Calculated properties

Compound & Space group & Case & Method & Remark & Result \\
\hline
low-temperature Ni$_{3}$Sn$_{2}$ & - & r2SCAN-relaxed structure, b < a < c & r²SCAN + SOC & - & specific Sharvin conductance, (001) plane 0.402 ×10¹⁵ S/m²; specific Sharvin conductance, (100) plane 0.637 ×10¹⁵ S/m²; specific Sharvin conductance, (010) plane 0.477 ×10¹⁵ S/m²; specific Sharvin conductance, (110) plane 0.515 ×10¹⁵ S/m²; specific Sharvin conductance, (101) plane 0.553 ×10¹⁵ S/m²; specific Sharvin conductance, (011) plane 0.453 ×10¹⁵ S/m² \\
amorphous In-Ga-Zn oxide (In:Ga:Zn = 1:3:2) & - & O atom (neighbours Ga at 1.85 Å (which has 4 O), Ga at 1.86 Å (4 O), In at 2.30 Å (6 O); 2.38 Å from the defect) at an O vacancy (charge 0; the missing O was bonded to 1 In and 3 Ga; nearest metals Ga at 1.4 Å, Ga at 1.5 Å, Ga at 2.4 Å, In at 2.4 Å and Ga at 3.2 Å), 1 eV broadening, energy scale calibrated to ZnO's measured peak & LAK with a full core hole on r²SCAN geometries & such values missed their lab check; a learned potential made the glass & onset energy of the oxygen K-edge NEXAFS spectrum at the 0.25 Mb level 532.29 eV; center of mass of the O K-edge XAS spectrum between 528 and 548 eV 538.25 eV; position of the 1st of 4 absorption peaks at the O K edge 533.6 eV; O K-edge absorption peak energy (2nd of 4 peaks) 535.8 eV; E$_{peak}$ (O K-edge absorption, peak 3 of 4) 538.1 eV; O K-edge XANES peak energy (peak 4 of 4) 545.5 eV \\
the second transition state in the aqueous cleavage of the Si-O bond of Si(OH)F2-OH by HF with H3O⁺ & - & 3 further explicit waters, etchant at 1 mol/L, its parts already together, associative path; at this point: H transfer & ωB97M-V/SMD//B3LYP-D4 & - & Si-O Wiberg bond order (bond to the leaving group) 0.63; q$_{IAO}$(central Si) 2.03 e; leaving O atom charge (IAO) -0.81 e \\
β-Ga2O3 & C2/m & interstitial O next to interstitial O, charge -1, spin 1/2, about Ci symmetry, nucleus: Ga with 5 O at 1.84 to 1.98 Å, 1.97 Å from the atom with the most spin, mean of 2 alike & PBEsol on HSE06 geometries & this charge is never the stable one; the isotropic part lacks core polarization & gallium-69 contact hyperfine constant -37.9 MHz; b(⁶⁹Ga) (axial hf term, A∥ = a + 2b) -0.55 MHz \\